Simulation summary

At the r2SCAN+rVV10 level, Mo2 Nb1 (Cmcm) shows a DOS within ~0.2 eV of EF of 0.479 states/eV per atom.
At the hybrid DFT (HSE06) level, Ca5 Pd1 (P-62m) shows a DOS within ~0.2 eV of EF of 0.609 states/eV per atom.
According to hybrid DFT (HSE06), Ag1 Au3 La2 (Pmm2) (keeping the La2Au3Cu lattice) has a DOS within ~0.2 eV of EF of 0.627 states/eV per atom.
According to DFT (PBEsol), SnGe6Pb (R3m) has a DOS within ~0.2 eV of EF of 0.228 states/eV per atom.
At the DFT (r2SCAN) level, MgHf2Ti (P4/mmm) shows a DOS within ~0.2 eV of EF of 0.869 states/eV per atom and an average vF of 2.667 10⁵ m/s.
At the hybrid DFT (HSE06) level, cubic BaMoO3 (+3.6% (001) biaxial strain, out-of-plane dimension fixed) shows a DOS within ~0.2 eV of EF of 0.360 states/eV per atom, an elastic strain energy of 38.75 meV/atom and an average in-plane stress (tensile positive) of 12.35 GPa.
According to DFT (PBEsol), ordered YTe0.5Se0.5 (R3m) has a DOS within ~0.2 eV of EF of 0.199 states/eV per atom.
At the hybrid DFT (HSE06) level, N1 O1 Ti4 (P2/m) shows a DOS within ~0.2 eV of EF of 0.283 states/eV per atom, a G_VRH of 148.8 GPa, a polycrystalline Young's modulus (Hill) of 361.7 GPa, a Poisson's ratio (Hill) of 0.215, a polycrystalline longitudinal elastic wave velocity vl of 8.961 km/s and a polycrystalline transverse sound velocity of 5.398 km/s.
According to DFT (r2SCAN), N3 Ta4 Ti2 (Cm) has a DOS within ~0.2 eV of EF of 0.304 states/eV per atom.
According to DFT (r2SCAN), Ba2MgIn3 (Cm) has a DOS within ~0.2 eV of EF of 0.483 states/eV per atom.
According to DFT (r2SCAN), B2 Ni2 Zr1 (I4/mmm) has a DOS within ~0.2 eV of EF of 0.532 states/eV per atom, a free-carrier plasma energy averaged over all directions of 4.844 eV, a ħω_p,ab of 3.898 eV, a ħω_p,c of 6.324 eV, a ρ × λ (directional average) of 9.909 10⁻¹⁶ Ω m² and a bulk resistivity × MFP, basal plane of 13.00 10⁻¹⁶ Ω m².
At the DFT (PBEsol) level, Al2 Au1 Y1 Zn1 (I4mm) shows a DOS within ~0.2 eV of EF of 0.398 states/eV per atom, a G_VRH of 45.27 GPa, a polycrystalline Young's modulus (Hill) of 118.0 GPa, a stiffness matrix element C11 of 153.8 GPa, a stiffness matrix element C12 of 52.49 GPa and a stiffness matrix element C13 of 86.60 GPa.